[harmonic transition-state theory on r²SCAN+rVV10//rev-vdW-DF2] the reaction Mo(PF2)2* → Mo(PF2)* + PF2* on Mo(110) (remark: the same calculation in rev-vdW-DF2 missed its lab check on barriers; only an estimate, as no saddle converged; a reactant or product has no intact minimum): log10 kb (s⁻¹ per site, unit coverages) at 300 °C = 8.7